- amorphous phase of GeO2, reaction Ge-O + CH3OH → Ge-OCH3 + H-O of one molecule with one Ge-O bond, lowest of all such bonds tested: r2SCAN on r2SCAN+rVV10 geometries (remark: the same calculation in r2SCAN+rVV10 missed its lab check on reaction energies; a learned potential made the glass; the attacked bond doesn't fully break) reaction energy ΔE referenced to the isolated molecule and the bare glass, negative if favorable -0.56 eV